According to LAK on r²SCAN geometries, a Ga atom (neighbours O at 1.84, 1.84 and 1.88 Å; H at 1.55 Å; nearest metal Zn at 3.01 Å; 1.55 Å from the defect) at an O vacancy with one H 3.9 Å away (charge -1; as H on metal; the missing O was bonded to 2 Ga and 2 Zn; the metals nearest to the vacant site are Ga at 1.4 Å, Ga at 1.7 Å, Ga at 2.1 Å, Ga at 3.0 Å and Ga at 3.6 Å) in amorphous ternary oxide containing gallium and zinc in a mole ratio of 5 to 1 (remark: such values missed their lab check; a learned potential made the glass; metals trap two of the electrons; the sign means little, as η is near 1) has a ⁷¹Ga quadrupolar coupling constant C_Q of 20.4 MHz and an EFG asymmetry parameter η of 0.91.
According to r2SCAN, a Ga atom (with a share of the trapped electrons; neighbours O at 1.88, 1.92 and 1.93 Å; nearest metal Ga at 2.78 Å; 1.42 Å from the defect) at an O vacancy (charge 0; the missing O was bonded to 3 Ga; nearest metals Ga at 1.4 Å, Ga at 1.7 Å, Ga at 2.5 Å, Ga at 3.3 Å and Ga at 3.4 Å) in non-crystalline Ga₂O₃ (remark: such values missed their lab check; a learned potential made the glass) has a ⁷¹Ga quadrupolar coupling constant C_Q of -22.9 MHz and an EFG asymmetry parameter η of 0.21.
At the LAK on r²SCAN geometries level, a Ga atom (neighbours O at 1.77, 1.87, 1.88 and 2.06 Å; nearest metal Ga at 2.95 Å; 2.31 Å from the defect) at an O vacancy (charge +2; the missing O was bonded to 1 In and 2 Ga; nearest metals Ga at 2.1 Å, Ga at 2.3 Å, In at 2.4 Å, Ga at 3.1 Å and Ga at 3.2 Å) in amorphous In-Ga oxide (In:Ga = 1:5) (remark: such values missed their lab check; a learned potential made the glass; includes a lasting rearrangement of the glass) shows a ⁷¹Ga quadrupolar coupling constant C_Q of -21.2 MHz and an EFG asymmetry parameter η of 0.83.
At the HSE06 on r²SCAN geometries level, a Ga atom (bonded to 4 O; 2.50 Å from the defect) at interstitial H (charge -1; as a hydroxyl; nearest metals Ga at 2.4 Å, Ga at 2.5 Å, Ga at 2.7 Å, Ga at 2.8 Å and In at 3.2 Å) in amorphous In-Ga oxide (In:Ga = 1:2) (remark: such values missed their lab check; a learned potential made the glass; it may ionize in a larger cell; metals trap two of the electrons, and in HSE06 such forms are almost never as stable as charge +1) shows a ⁷¹Ga quadrupolar coupling constant C_Q of -15.5 MHz.
According to LAK on r²SCAN geometries, a Ga atom (with a share of the trapped electrons; neighbours O at 1.84, 1.88 and 1.88 Å; nearest metal In at 2.51 Å; 3.6 Å from the defect) at interstitial H (charge -1; as a hydroxyl; nearest metals Zn at 2.3 Å, Zn at 2.4 Å, In at 2.6 Å, Ga at 2.6 Å and Ga at 2.7 Å) in amorphous oxide with a metal composition of In:Ga:Zn = 2:3:1 (remark: such values missed their lab check; a learned potential made the glass; metals trap two of the electrons, and in HSE06 such forms are almost never as stable as charge +1; includes a lasting rearrangement of the glass) has a ⁷¹Ga quadrupolar coupling constant C_Q of -11.4 MHz and an EFG asymmetry parameter η of 0.22.